DFT results

Calculations on NaTlO (sodium thallium oxide) (space group P6$_3$mc) (biaxial ε$_∥$ = +1%, (0001) plane) with DFT (PBEsol) yield a lattice constant a of 3.502 Å, a lattice parameter c of 11.38 Å, a ρ of 6.690 g cm⁻³, an average nearest-neighbour interatomic distance of 2.359 Å, a minimum distance from Tl to its nearest neighbors of 2.464 Å and a distance from Tl to its farthest first-shell neighbor of 2.464 Å.
With MACE-MPA-0 (machine-learned potential), we obtain for CrBiMoSb$_3$ (chromium bismuth molybdenum antimonide) (space group Pm) a cell volume per atom of 24.1 Å³/atom.
Calculations on PbZn4Se5 (space group I4/mmm) (at 1.5 GPa) with vdW-DF2 yield a calculated VBM–CBM gap of 0.00 eV.
Calculations on β-Si$_3$N$_4$ (space group P6$_3$/m) (initial structure: P63) with PBE+D3 (remark: doubtful: it includes the strain energy of another functional's geometry) yield an energy relative to the P63/m phase of 0.01 meV per atom.